Calculated properties

Compound	Space group	Functional	Calculated band-gap energy [eV]
Li₂InBiCl₆	R3̄	PBEsol	2.66